Simulation summary

rhombohedral CdPbTe2 (R3m) by PW91 -> volume per atom 42.2 Å³ per atom
brannerite-type ZnV2O6, -3.6% uniaxial strain along [010] by r2SCAN -> hole effective mass (harmonic mean over directions) 1.454 m0
hexagonal RbNiCl3 (P63/mmc) by WC -> net magnetic moment μ 0.40 μB/atom
In8Te4Se3S (P3m1) by PET-OMat-S+D3(BJ) (machine-learned potential) -> softest optical mode frequency at q = 0 (negative if unstable) 11.44 cm-1
monoclinic Ca3MnCr2O8 (P21) by PBE+U -> largest local magnetic moment (spin contribution) 3.230 μB
trigonal Pt5SSe6Te3 (P3m1), +0.5% biaxial strain in the (0001) plane by optB88-vdW -> density of electronic states g(E) within roughly 0.4 eV on either side of the Fermi level 0.348 states/eV per atom
orthorhombic MgCd2ZnSe4 (Amm2) by HSE06@PBE -> calculated electronic band gap 1.97 eV
kalsilite (KAlSiO4) (P63) by HSE06@PBE -> calculated direct gap E_g,dir 6.410 eV